{"formula": "EI fragmentation Mo(CO)4(NH3) + e⁻ → [NH3]⁺ + Mo(CO)4 + 2e⁻ (gas phase)", "xc": "B2GP-PLYP-D3(BJ)//ωB97X-D3(BJ)", "remark": "not checked against measurements", "thermochemical reaction threshold ΔE(0 K) [eV]": 11.41}
{"formula": "loss of one H atom from adsorbed CH2C(CH)O to the Ru(0001) surface, leaving CH2C(C)O* and H*", "xc": "rev-vdW-DF2", "remark": "this method missed its lab check", "reaction barrier measured from the adsorbed reactant [eV]": 0.37}
{"formula": "metallic rhodium (Rh)", "sg": "No. 225", "case": "suspended (111)-oriented film, 0.66 nm in thickness,, slab of 3 atomic layers, ordered O adlayer (8 atoms/nm²) on the top surface", "xc": "PBEsol on rescaled r2SCAN geometries", "remark": "this method missed its lab check on elements' work functions", "mean work function φ (upper and lower surfaces) [eV]": 5.66}
{"formula": "AlCl* + H* → Al* + HCl* on Al/Sc-terminated Al3Sc(111)", "xc": "RPBE//rev-vdW-DF2", "remark": "only an estimate, as no saddle converged; the top lies below the separated reactants or products", "activation energy relative to the separately adsorbed reactants [eV]": 1.83}
{"formula": "free-standing (111) slab of polar orthorhombic (Pca21) Hf0.5Zr0.5O2 with 5 cation layers", "case": "polar axis c, Hf and Zr in alternate planes, with 1 × (O²⁻ added on the positive face and O²⁻ taken off on the negative face) per 45 Å² cell", "xc": "r2SCAN+rVV10", "remark": "not checked against measurements; it may have no barrier to the lower form; only metastable", "⟨dM–O⟩ for μ_2-O at the negative polar surface [angstrom]": 2.00, "average net Bader charge of O with 2 cation neighbors at the P− surface [e]": -1.31, "⟨dM–O⟩ for μ_3-O at the negative polar surface [angstrom]": 2.19, "average net Bader charge of O with 3 cation neighbors at the P− surface [e]": -1.35, "⟨dM–O⟩ for μ_4-O at the negative polar surface [angstrom]": 2.19, "average net Bader charge of O with 4 cation neighbors at the P− surface [e]": -1.36}
{"formula": "bare W(110)", "case": "reaction Hf(NMe2)4 → Hf(NMe2)3* + NMe2* (Hf(NMe2)4 = tetrakis(dimethylamido)hafnium) at a full inhibitor layer of 3-hexyne (bound by hexyne → C6H9* + ½ H2; 3.4 per nm²), 1.48 nm² cell", "xc": "r2SCAN+rVV10", "remark": "not checked against measurements; from a constrained structure, not a true saddle", "ΔE‡ relative to the separated reactants [eV]": 2.85, "barrier height measured from the adsorbed state [eV]": 3.59, "ΔE‡ shift of the TS level by the inhibitor (inhibited − uninhibited, best site on each) [eV]": 6.44}
{"formula": "gas-phase reaction Al(CH3O)I2 → Al(CH3O)I + I", "xc": "r2SCAN+rVV10//PBE0-D3(BJ)", "remark": "not checked against measurements", "ΔH_rxn at 298 K [kJ/mol]": 322.5}
{"formula": "amorphous Ga-Zn mixed oxide with a molar Ga-to-Zn ratio of 5:1", "case": "Ga atom (bonded to 4 O; 3.63 Å from the defect) at an O vacancy holding two H (charge 0; as two H on metals; the missing O was bonded to 2 Ga and 2 Zn; nearest metals Zn at 1.8 Å, Ga at 2.0 Å, Ga at 2.1 Å, Zn at 2.3 Å and Ga at 3.3 Å)", "xc": "HSE06 on r2SCAN geometries", "remark": "such values missed their lab check; a learned potential made the glass; the sign means little, as η is near 1", "quadrupole interaction constant C_Q of the ⁷¹Ga nucleus [MHz]": -12.5}
{"formula": "solid Sn(C4H10Se)2Cl4 (C4H10Se has SMILES CC[Se]CC)", "case": "molecular crystal, sp. gr. P21/c, Z(primitive) = 2", "xc": "r2SCAN-D4//rev-vdW-DF2", "remark": "the same calculation in rev-vdW-DF2 missed its lab check on differences between like compounds", "electronic sublimation energy (no vibrational corrections) [kJ/mol]": 144.5, "subl. enthalpy (298 K) [kJ/mol]": 140.3, "D4 dispersion correction to the static sublimation energy [kJ/mol]": 75.2}
{"formula": "amorphous In-Ga mixed oxide with a molar In-to-Ga ratio of 3:1", "case": "O atom (bonded to 3 In at 2.05 to 2.18 Å), sample 1, generated by quenching, no defect introduced", "xc": "HSE06 on r2SCAN geometries", "remark": "such values missed their lab check; a learned potential made the glass", "oxygen-17 quadrupolar coupling C_Q [MHz]": 6.27}
{"formula": "cyclo[CH2CH2CH2CHCH] adsorbed on Si-terminated MnP-type RhSi(011) (axes b < a < c)", "xc": "optB88-vdW//rev-vdW-DF2", "remark": "the same calculation in rev-vdW-DF2 missed its lab check on binding energies", "harmonic-oscillator adsorption free energy at 10 Pa, 200 °C [eV]": 0.23, "harmonic-oscillator adsorption free energy at 10 Pa, 300 °C [eV]": 0.51, "harmonic-oscillator adsorption free energy at 10 Pa, 400 °C [eV]": 0.79}
{"formula": "amorphous InGaZnO4 of low density (5.24 g/cm³)", "case": "O atom (bonded to 1 In and 3 Zn; 3.01 Å from the defect) at an O vacancy holding one H (charge -1; as H on metal; the missing O was bonded to 1 In, 1 Ga and 1 Zn; nearest metals Zn at 1.5 Å, Ga at 1.9 Å, In at 2.2 Å, Zn at 2.7 Å and In at 3.1 Å)", "xc": "r²SCAN", "remark": "not checked against measurements; a learned potential made the glass; metals trap two of the electrons, and in HSE06 such forms are almost never as stable as charge +1; without the cell's charged background, about 0.2 eV higher per unit of positive charge; with the core hole its sign may differ", "O 1s binding energy shift in the initial-state approximation, relative to the O mean in the pristine film [eV]": 0.24, "initial-state O 1s core-level shift (CLS) from the same atom's binding energy in the pristine structure [eV]": -0.14}